compound & space group & case & theory & remark & result \\
\hline
Nb4Ag & I4/m & on the lattice of Mo4Ag & r2SCAN & - & mean nearest-neighbor separation 2.729 Å; avg. NN distance at the Nb site (14 neighbors) 2.928 Å \\
Mn2Co4AlGe & P4/mmm & +3% uniaxial strain along [001], other dimensions held & r2SCAN & - & mean nearest-neighbor separation 2.477 Å; shortest Ge–neighbor distance in the first coordination shell 2.472 Å; first-shell Ge bond distance (max.) 2.472 Å \\
Ba3F8O6PbW2 & P1 & constrained to the Ba3CaW2O6F8 lattice & r2SCAN & - & mean nearest-neighbor separation 2.145 Å; avg. NN distance at the Pb site (8 neighbors) 2.639 Å \\
Au4Co4W & Cm & constrained to the WCo4Rh4 lattice & PBEsol & - & mean nearest-neighbor separation 2.485 Å; avg. NN distance at the Au site (12 neighbors) 2.617 Å \\
strontium subnitride & R-3m & constrained to the Ca2N lattice & r²SCAN+D3(BJ) & - & mean nearest-neighbor separation 2.480 Å; avg. NN distance at the Sr site (3 neighbors) 2.480 Å \\
methane & I-43m & pressurized to 1 GPa & HSE06+D3 & - & mean nearest-neighbor separation 1.087 Å; shortest C–neighbor distance in the first coordination shell 1.087 Å; first-shell C bond distance (max.) 1.087 Å \\
AlInSe3 & Cmc21 & +3% (010) biaxial strain, out-of-plane dimension fixed & HSE06+D3 & - & mean nearest-neighbor separation 2.470 Å; shortest Al–neighbor distance in the first coordination shell 2.388 Å; first-shell Al bond distance (max.) 2.452 Å \\
MgZrPdAg & F-43m & on the lattice of MgZrPdZn & PBEsol & - & mean nearest-neighbor separation 2.803 Å; avg. NN distance at the Ag site (8 neighbors) 2.803 Å \\
GePd2 & P-62m & constrained to the Ni2Ge lattice & r2SCAN & - & mean nearest-neighbor separation 2.382 Å; Pd-site bond distance averaged over the first neighbor shell 2.601 Å \\
N3NbVZr & Imm2 & -2.4% (001) biaxial strain, out-of-plane dimension fixed & PBEsol & - & mean nearest-neighbor separation 2.095 Å; shortest N–neighbor distance in the first coordination shell 2.033 Å; first-shell N bond distance (max.) 2.236 Å \\
HfSe6TiZr & Cm & [100] axis strained by +2%, remaining dimensions unchanged & HSE06+D3 & - & mean nearest-neighbor separation 2.613 Å; shortest Zr–neighbor distance in the first coordination shell 2.671 Å; first-shell Zr bond distance (max.) 2.714 Å \\
sinoite (disilicon dinitride oxide) & - & +1.2% shear deformation between [100] and [010] & HSE06 & - & mean nearest-neighbor separation 1.661 Å; shortest O–neighbor distance in the first coordination shell 1.622 Å; first-shell O bond distance (max.) 1.623 Å \\
F6HPd & C2/m & +1.5% (001) biaxial strain, out-of-plane dimension fixed & r²SCAN+D3(BJ) & - & mean nearest-neighbor separation 1.596 Å; shortest Pd–neighbor distance in the first coordination shell 1.867 Å; first-shell Pd bond distance (max.) 1.940 Å \\
orthorhombic yttrium chromite & - & [100] axis strained by +1.6%, remaining dimensions unchanged & r2SCAN & not the ground state & mean nearest-neighbor separation 2.045 Å; shortest Y–neighbor distance in the first coordination shell 2.238 Å; first-shell Y bond distance (max.) 2.654 Å \\
Cd2Hg3S5 & R3m & +2.4% uniaxial strain along [1-100], other dimensions held & HSE06 & - & mean nearest-neighbor separation 2.578 Å; shortest Hg–neighbor distance in the first coordination shell 2.585 Å; first-shell Hg bond distance (max.) 2.588 Å \\
La2CoRu2Ni & C2/m & on the lattice of La2IrRu2Ni & r2SCAN & - & mean nearest-neighbor separation 2.754 Å; avg. NN distance at the Co site (12 neighbors) 2.925 Å \\
Ta2CoAg & Pmm2 & on the lattice of Mo2CoAg & PBEsol & - & mean nearest-neighbor separation 2.662 Å; avg. NN distance at the Ta site (12 neighbors) 2.721 Å \\
bcc SF6 & Im-3m & at 8 GPa & HSE06+D3 & - & mean nearest-neighbor separation 1.549 Å; shortest F–neighbor distance in the first coordination shell 1.549 Å; first-shell F bond distance (max.) 1.549 Å \\
wurtzite GaP & P63mc & +4.5% shear strain between [1-100] and [0001] & HSE06 & - & mean nearest-neighbor separation 2.352 Å; shortest Ga–neighbor distance in the first coordination shell 2.349 Å; first-shell Ga bond distance (max.) 2.376 Å \\
Al2AsGa3P4 & R3m & +1.5% (0001) biaxial strain, out-of-plane dimension fixed & HSE06 & - & mean nearest-neighbor separation 2.388 Å; shortest Ga–neighbor distance in the first coordination shell 2.379 Å; first-shell Ga bond distance (max.) 2.466 Å \\
Mg4Se5Sn & R-3m & +3.38% shear deformation between [0001] and [11-20] & r2SCAN & - & mean nearest-neighbor separation 2.732 Å; shortest Sn–neighbor distance in the first coordination shell 2.950 Å; first-shell Sn bond distance (max.) 3.019 Å \\
chalcopyrite copper gallium sulfide & - & -3.6% (110) biaxial strain, out-of-plane dimension fixed & HSE06 & - & mean nearest-neighbor separation 2.247 Å; shortest S–neighbor distance in the first coordination shell 2.243 Å; first-shell S bond distance (max.) 2.266 Å \\
Nb2S2SeTe & Pm & on the lattice of Ti2S2SeTe & r²SCAN+rVV10 & - & mean nearest-neighbor separation 2.538 Å; Nb-site bond distance averaged over the first neighbor shell 2.546 Å \\
Fe7Pd3 & P3m1 & constrained to the Fe7Co3 lattice & r2SCAN & - & mean nearest-neighbor separation 2.497 Å; avg. NN distance at the Pd site (12 neighbors) 2.585 Å \\